Computed values

Ni3Pt3Ti2 (Pmmm), Hf(Ti), 1 out of 8 by DFT-LDA → density of states N(E) averaged over approximately EF ± 0.4 eV 0.587 states/eV per atom
Cu3Zr (C2/m), Cu(Zr)^{×} (20-fold site), 36-atom simulation cell by vdW-DF-C09 → density of states N(E) averaged over approximately EF ± 0.4 eV 0.802 states/eV per atom
Pt5Se9Te (P3m1), neutral Se vacancy (site 6 of 9), 60-atom cell by rVV10 → density of states N(E) averaged over approximately EF ± 0.4 eV 0.323 states/eV per atom
SnIrCa (P31m) by GGA-PBEsol → density of states N(E) averaged over approximately EF ± 0.4 eV 0.503 states/eV per atom
Y2TeSe (P63/mmc) by rev-vdW-DF2 → density of states N(E) averaged over approximately EF ± 0.4 eV 0.367 states/eV per atom
LaY2Al9 (C2/m) by GGA-PBEsol → density of states N(E) averaged over approximately EF ± 0.4 eV 0.491 states/eV per atom
Ca5In2 (C2/c), neutral Ca vacancy (13-fold site), 28-atom cell by r2SCAN meta-GGA → density of states N(E) averaged over approximately EF ± 0.4 eV 0.727 states/eV per atom
Ga2YLa (P4/mmm), Hg(Ga), 1 out of 16 by r2SCAN meta-GGA → density of states N(E) averaged over approximately EF ± 0.4 eV 0.542 states/eV per atom
CrFe2Al (P4/mmm), W substituting for Cr, 1 in 8 by GGA-PBEsol → density of states N(E) averaged over approximately EF ± 0.4 eV 1.013 states/eV per atom, maximum site-projected spin moment 0.000 μB
NbRu2Al (Fm-3m), V substituting for Ru, 1 in 16 by rVV10 → density of states N(E) averaged over approximately EF ± 0.4 eV 0.218 states/eV per atom, spin polarization ratio near the Fermi energy -22.80 %, total spin magnetic moment of the cell 2.937 μB, maximum site-projected spin moment 1.735 μB
ordered ScAs0.5Sb0.5 (P4/mmm) by HSE06 hybrid DFT → density of states N(E) averaged over approximately EF ± 0.4 eV 0.096 states/eV per atom
BaSrNi2Zn2Ge4 (C222) by HSE06 hybrid DFT → density of states N(E) averaged over approximately EF ± 0.4 eV 0.352 states/eV per atom, highest Γ-point phonon frequency of the simulation cell 229.0 cm^-1, ΔH_mix relative to SrNiZnGe2 (I-4m2) and BaNiZnGe2 (I-4m2) 4.848 meV atom⁻¹
GaCu2AgS4 (Pmn21), V(Cu)^{×}, 32-atom simulation cell by optB88-vdW → density of states N(E) averaged over approximately EF ± 0.4 eV 0.720 states/eV per atom
In5PdZr (P4/mmm), V(Pd)^{×}, 28-atom simulation cell by DFT-LDA → density of states N(E) averaged over approximately EF ± 0.4 eV 0.500 states/eV per atom
Ir2Ni3Cu3Al8 (P4mm), Li substituting for Cu (next to 8 Al, 1 Cu and 5 Ir), 1 in 6 by GGA-PBEsol → density of states N(E) averaged over approximately EF ± 0.4 eV 0.337 states/eV per atom
Sn2Ru3Sc (P-3m1), Sc(Sn)^{×} (site 1 of 3), 36-atom simulation cell by r2SCAN meta-GGA → density of states N(E) averaged over approximately EF ± 0.4 eV 0.507 states/eV per atom
Pd5CrP (P4/mmm), Cr(i)^{×}, 28-atom simulation cell by r2SCAN meta-GGA → density of states N(E) averaged over approximately EF ± 0.4 eV 0.553 states/eV per atom, spin polarization ratio near the Fermi energy 63.67 %, total spin magnetic moment of the cell 19.33 μB, maximum site-projected spin moment 3.469 μB
Zr2ScMg3 (C2/m), Sc(Zr)^{×} (next to 5 Mg, 1 Sc and 6 Zr), 36-atom simulation cell by WC → density of states N(E) averaged over approximately EF ± 0.4 eV 0.949 states/eV per atom
Al4CuNi (P-3m1), V(Cu)^{×}, 24-atom simulation cell by r2SCAN-L → density of states N(E) averaged over approximately EF ± 0.4 eV 0.395 states/eV per atom
VBr2I (Cmcm), Cl substituting for Br, 1 in 16 by rVV10 → density of states N(E) averaged over approximately EF ± 0.4 eV 0.613 states/eV per atom, spin polarization ratio near the Fermi energy 92.68 %, total spin magnetic moment of the cell 16 μB, maximum site-projected spin moment 1.898 μB
Co3Mn (R-3m) by HSE06 hybrid DFT → density of states N(E) averaged over approximately EF ± 0.4 eV 0.305 states/eV per atom, spin polarization ratio near the Fermi energy -33.40 %
Ti3Ru2Cu (P4/mmm), Au substituting for Cu, 1 in 4 by optPBE-vdW → density of states N(E) averaged over approximately EF ± 0.4 eV 0.696 states/eV per atom
CoFe6Si (P4/mmm) by r2SCAN meta-GGA → density of states N(E) averaged over approximately EF ± 0.4 eV 0.546 states/eV per atom, spin polarization ratio near the Fermi energy -37.69 %, maximum site-projected spin moment 2.670 μB
Mg6LaSc (P4/mmm), Nb substituting for Sc, 1 in 4 by r2SCAN+rVV10+SOC → density of states N(E) averaged over approximately EF ± 0.4 eV 0.533 states/eV per atom
Bi4In2Ba3 (C2/m) by AM05 → density of states N(E) averaged over approximately EF ± 0.4 eV 0.272 states/eV per atom
Au3Ag7Ga (P3), Cd substituting for Ag (next to 7 Ag, 2 Au and 2 Ga), 1 in 21 by OFR2 → density of states N(E) averaged over approximately EF ± 0.4 eV 0.300 states/eV per atom
Nb3C2 (P4/mbm) by HSE06 hybrid DFT → density of states N(E) averaged over approximately EF ± 0.4 eV 0.347 states/eV per atom, G_Hill 159.6 GPa, E_VRH 403.9 GPa, single-crystal elastic constant C11 505.6 GPa, single-crystal elastic constant C12 192.3 GPa, single-crystal elastic constant C13 176.1 GPa
Mo3Zn (Pm-3n), V substituting for Mo, 1 in 24 by GGA-PBEsol → density of states N(E) averaged over approximately EF ± 0.4 eV 0.748 states/eV per atom
Fe4MoHf (F-43m), Sc(Hf), 1 out of 4 by TM → density of states N(E) averaged over approximately EF ± 0.4 eV 1.245 states/eV per atom, spin polarization ratio near the Fermi energy 13.06 %, maximum site-projected spin moment 1.939 μB
SnFe2ScO6 (R3), Sc(i)^{×}, 40-atom simulation cell by LDA+U → density of states N(E) averaged over approximately EF ± 0.4 eV 0.150 states/eV per atom, spin polarization ratio near the Fermi energy -7.22 %, total spin magnetic moment of the cell 0.826 μB, maximum site-projected spin moment 4.152 μB
Sb4Se3 (C2/m), P(Se) (site 3 of 3), 1 out of 18 by r2SCAN+D3(BJ) → density of states N(E) averaged over approximately EF ± 0.4 eV 0.133 states/eV per atom
LaPt4Ni (P-31m), neutral Pt vacancy (8-fold site), 36-atom cell by HSE06 hybrid DFT → density of states N(E) averaged over approximately EF ± 0.4 eV 0.528 states/eV per atom